Calculated properties

According to DFT-r2SCAN, Ni4InSb (Cmcm) has an interband ε2 (0.5 eV) of 59, an interband ε2 (0.75 eV) of 63, an interband ε2 (1 eV) of 64, an interband ε2 (1.25 eV) of 40, an interband ε2 (1.5 eV) of 33 and an interband ε2 (2 eV) of 18. At the DFT-r2SCAN level, Ba2Pd4Ge3Sb (P-4m2) shows a colour CIELAB (L*) of 81, a colour CIELAB (a*) of -3, a colour CIELAB (b*) of 23 and a colour CIELAB (C*) of 23. According to r2SCAN+U, triclinic BaCuPd2F8 (P-1, no. 2) has a formation energy of -2.2 eV per atom. According to DFT-r2SCAN, Hg2PaF6 (P-31m) has an electrons per atom (filled shells, Hg 5d) of 10, a band centre from the Fermi level (filled shells, Hg 5d) of -5.78 eV, an electrons per atom (filled shells, Pa 6d) of 1.3, a band centre from the Fermi level (filled shells, Pa 6d) of -5.05 eV, an electrons per atom (filled shells, Pa 5f) of 1.4 and a band centre from the Fermi level (filled shells, Pa 5f) of -4.08 eV. At the r2SCAN+rVV10 level, C8H5F3N2 (P32) shows a hole mass (along c) of 2.1 m_e. At the DFT-r2SCAN level, orthorhombic MgIn2Sn5 (Imm2, no. 44) shows an absorption of a small sphere in water (400 to 700 nm) of 4.7 μm²/μm³ and an absorption of a small sphere in water (700 to 1350 nm) of 1.2 μm²/μm³. At the DFT-r2SCAN level, rhombohedral BaSr2CaIn4 (R-3m, no. 166) shows a formation energy of -0.5 eV per atom. According to DFT-HSE06, Li3Mn2FeO6 (C2/m) has a calculated band gap of 2.0 eV. At the DFT-r2SCAN level, orthorhombic HfCuAl2 (Cmcm, no. 63) shows a states at Fermi level with spin-orbit coupling of 0.65 per eV per atom and a cohesive energy with spin-orbit coupling of 4.65 eV/atom. At the r2SCAN+rVV10 level, RbBiSeS (R3m) shows a calculated band gap of 1.6 eV. At the DFT-r2SCAN level, hexagonal Cu2ZrIn (P63/mmc, no. 194) shows a colour CIELAB (L*) of 78, a colour CIELAB (a*) of 1, a colour CIELAB (b*) of 6 and a colour CIELAB (C*) of 6. At the DFT-r2SCAN level, cubic KYb3F10 shows a gap slope with pressure of 0.0 meV/GPa, a calculated gap slope with log volume of 0.00 eV, a calculated least direct gap slope with log volume of -0.15 eV, a log moment slope with log volume of 0.00 and a hydrostatic bulk modulus of 102 GPa. According to DFT-r2SCAN, rhombohedral Sc4Ru3Ga (R-3m, no. 166) has a shear modulus of 52.1 GPa, a Young's modulus of 139 GPa, a Poisson ratio of 0.33, a density of 6.84 g/cm³, a hydrostatic bulk modulus of 135 GPa and a universal anisotropy index of 0.27. At the DFT-r2SCAN level, tetragonal Sr3Ag2Fe2O5S2 (I4/mmm, no. 139) shows an elastic constant (C11) of 168 GPa, an elastic constant (C12) of 107 GPa, an elastic constant (C13) of 61.4 GPa, an elastic constant (C33) of 116 GPa, an elastic constant (C44) of 48.7 GPa and an elastic constant (C66) of 82.7 GPa. According to DFT-r2SCAN, Gd2Au5Al10Si2 (I4/mmm) has a magnetic moment of 0.0 μB per atom. At the DFT-r2SCAN level, orthorhombic ScGa2 (Cmmm, no. 65) shows a resistivity times mean free path along worst axis of 17.4 ×10⁻¹⁶ Ω m². According to r2SCAN+rVV10, orthorhombic InS (Immm, no. 71) has a calculated least direct gap slope with log volume of -3.21 eV and a hydrostatic bulk modulus of 41.0 GPa. At the DFT-r2SCAN level, monoclinic Ba2B2O5 (P21/c, no. 14) shows an electron density of states mass of 0.55 m_e, an effective density of conduction states at 300 K of 1e+19 per cm³, a distance to the next conduction band of 0.33 eV, a hole mass of 5.5 m_e, a hole density of states mass of 6.2 m_e and an effective density of valence states at 300 K of 3.9e+20 per cm³. According to DFT-HSE06, cubic Mg6CoO8 (Fm-3m, no. 225) has a calculated band gap of 3.4 eV. According to DFT-r2SCAN, tetragonal CaScSe2 (P4/nmm, no. 129) has a formation energy of -2.0 eV per atom. According to r2SCAN+U, monoclinic Cs2RbPuCl6 (P21/c, no. 14) has a band centre from the valence band top (filled shells, Pu 5f) of -0.54 eV, an electrons per atom (filled shells, Cl 3p) of 5.6 and a band centre from the valence band top (filled shells, Cl 3p) of -2.61 eV. At the r2SCAN+rVV10 level, Ag2VF8 (C2/m) shows a spin polarisation of current of -100 %. At the DFT-r2SCAN level, LaNiAs2 (P4/nmm) shows a resistivity times mean free path along worst axis of 48.8 ×10⁻¹⁶ Ω m². According to r2SCAN+rVV10, TlICl4 (Fddd) has an electrons per atom (filled shells, Tl 6s) of 2.0, a band centre from the valence band top (filled shells, Tl 6s) of -3.25 eV, an electrons per atom (filled shells, Tl 6p) of 0.7, an electrons per atom (filled shells, I 5p) of 3.9, an electrons per atom (filled shells, Cl 3p) of 5.4 and a band centre from the valence band top (filled shells, Cl 3p) of -2.25 eV. According to DFT-r2SCAN, tetragonal Fe5Al4 (I4/mmm, no. 139) has an elastic constant (C11) of 196 GPa, an elastic constant (C12) of 92.9 GPa, an elastic constant (C13) of 128 GPa, an elastic constant (C33) of 145 GPa, an elastic constant (C44) of 133 GPa and an elastic constant (C66) of 97.3 GPa. At the r2SCAN+rVV10 level, rhombohedral Cs2Rb2BeSb2 (R-3m, no. 166) shows an electron effective mass of 0.30 electron masses. At the DFT-r2SCAN level, rhombohedral BaMg4AgZn2 (R-3m, no. 166) shows a resistivity times mean free path along worst axis of 47.3 ×10⁻¹⁶ Ω m². At the DFT-r2SCAN level, hexagonal KBeAs (P-6m2, no. 187) shows a bulk modulus of 43 GPa. According to r2SCAN+rVV10, trigonal CsAgGa2I8 (P-3, no. 147) has a field gradient Vzz (Ga) of -0.59 ×10²¹ V/m², a field gradient's asymmetry (Ga) of 0.00, a quadrupole coupling size (Ga) of 2.45 MHz and a highest NQR line (Ga) of 1.22 MHz. At the DFT-r2SCAN level, RhPd2Pt (P4/mmm) shows a plasma frequency of 6.58 eV, a rms Fermi velocity of 4.71 ×10⁵ m/s, a resistivity times mean free path of 6.43 ×10⁻¹⁶ Ω m², a lowest plasma frequency of 5.80 eV, a highest plasma frequency of 6.93 eV and a resistivity times mean free path along best axis of 5.79 ×10⁻¹⁶ Ω m². According to r2SCAN+rVV10, rhombohedral NbTeSe (R3m, no. 160) has an interband ε2 (3 eV) of 8.1 and an interband ε2 (5 eV) of 11. At the r2SCAN+rVV10 level, triclinic C7H9ClN4O4S (P-1, no. 2) shows a shear modulus of 6.0 GPa, a Young's modulus of 16.1 GPa, a Poisson ratio of 0.35, a density of 1.78 g/cm³, a hydrostatic bulk modulus of 16.1 GPa and a universal anisotropy index of 4.8.